- diamond cubic elemental silicon in Fd$\bar{3}$m, No. 227: RPA on RPBE's orbitals, for r²SCAN+rVV10's lowest face RPA surface energy 1.61 J/m^2
- cubic ZrTc in Pm$\bar{3}$m, No. 221: RPA on RPBE's orbitals, for r²SCAN's lowest face RPA surface energy 2.57 J/m^2
- orthorhombic Ni$_{6}$SnSb in Pmm2, No. 25: RPA on RPBE's orbitals, for r²SCAN's lowest face RPA surface energy 1.43 J/m^2
- tetragonal Na$_{2}$PtCuAl$_{4}$Ge$_{2}$ in I4/mmm, No. 139: RPA on RPBE's orbitals, for r²SCAN's lowest face RPA surface energy 0.31 J/m^2
- epsilon-cobalt monosilicide: RPA on RPBE's orbitals, for r²SCAN+rVV10's lowest face RPA surface energy 2.16 J/m^2
- tetragonal YAu$_{2}$ in I4/mmm, No. 139: RPA on RPBE's orbitals, for r²SCAN+rVV10's lowest face RPA surface energy 1.26 J/m^2
- tetragonal Sr$_{2}$TeF$_{2}$ in I4/mmm, No. 139: RPA on RPBE's orbitals, for r²SCAN's lowest face RPA surface energy 0.54 J/m^2
- orthorhombic Al$_{2}$CS in Pmc2$_{1}$, No. 26: RPA on RPBE's orbitals, for r²SCAN's lowest face RPA surface energy 0.71 J/m^2
- cubic MgIrSn in F$\bar{4}$3m, No. 216: RPA on RPBE's orbitals, for r²SCAN's lowest face RPA surface energy 1.14 J/m^2
- tetragonal TaNi$_{2}$Ru in P4/mmm, No. 123: RPA on RPBE's orbitals, for PBEsol's lowest face RPA surface energy 2.81 J/m^2
- orthorhombic Sc$_{2}$GaAs in Cmcm, No. 63: RPA on RPBE's orbitals, for r²SCAN's lowest face RPA surface energy 0.94 J/m^2
- hexagonal TaNbN$_{2}$ in P$\bar{6}$m2, No. 187: RPA on RPBE's orbitals, for r²SCAN's lowest face RPA surface energy 3.25 J/m^2
- cubic IrBe$_{4}$Al in F$\bar{4}$3m, No. 216: RPA on RPBE's orbitals, for r²SCAN's lowest face RPA surface energy 2.83 J/m^2
- MgTiO2 in P-6m2: RPA on RPBE's orbitals, for r²SCAN's lowest face RPA surface energy 1.75 J/m^2
- CsCl-type MgRh: RPA on RPBE's orbitals, for r²SCAN+rVV10's lowest face RPA surface energy 1.85 J/m^2
- tetragonal Zr$_{3}$Al in I4/mmm, No. 139: RPA on RPBE's orbitals, for r²SCAN's lowest face RPA surface energy 1.81 J/m^2